Calculated properties

ordered MgMnS$_{1.5}$Se$_{0.5}$ [Cm, #8], +3% uniaxial strain parallel to [001]; HSE06; magnetization M: 0.00 μ_B/atom
CuPtCo$_4$ [P$\bar{6}$, #174]; WC; magnetization M: 1.19 μ_B/atom
NiFePd$_2$Co$_6$ [Amm2, #38]; GAM; magnetization M: 1.48 μ_B/atom
Co$_6$BSiGe [P$\bar{6}$, #174], ferromagnetically ordered; PBEsol (remark: doubtful); magnetization M: 0.52 μ_B/atom